Calculated properties

Ba₂Pd₃Ga₄Sn (C222, no. 21), Sr_Ba defect, site fraction 1/6
functional: AM05
electronic density of states near the Fermi level (within about 0.4 eV): 0.490 states/eV per atom

NbWMo₃ (I4mm, no. 107), (1 1 0) facet, 6.7 Å thick
functional: DFT-PBEsol
electronic density of states near the Fermi level (within about 0.2 eV): 1.034 states/eV per atom

Pt₃Cu₂In (Cmmm, no. 65), (0 1 0) facet, 12.1 Å thick
functional: DFT-PBEsol
calculated E_gap: 0.0 eV

V₄Mo (R3̄m, no. 166), (0001) facet, 17.4 Å thick
functional: r²SCAN+SOC
electronic density of states near the Fermi level (within about 0.2 eV): 1.472 states/eV per atom

InAlAs2 (Amm2), Si substituting for As (next to 1 As), 1 in 18
functional: MACE-MPA-0 (machine-learned potential)
ΔE_sub: 0.4 eV

InGaN₂ (Pm, no. 6), Cd_Ga defect (site 2 of 3), site fraction 1/6
functional: DFT-PBEsol
ΔE_sub: 3.3 eV

BiSO (I4/mmm, no. 139), neutral V_O defect, 30-atom host supercell
functional: DD-RSH-CAM
calculated largest spacing between adjacent energy levels near the Fermi level: 0.951 eV
calculated energy gap between occupied and unoccupied states: 0.951 eV

D019 Ti3In (P63/mmc)
functional: AM05
electronic density of states near the Fermi level (within about 0.4 eV): 1.274 states/eV per atom